Calculated properties

IrPd3Ge2 (Ibam) by r2SCAN -> unscreened plasma energy of free electrons 3.99 eV, least unscreened plasma energy over polarisations 3.87 eV, lowest plasmon 16.98 eV, sunlight absorbed by an opaque piece 49 %, daylight through a 10 nm film 20 %, width of hyperbolic range 0.00 eV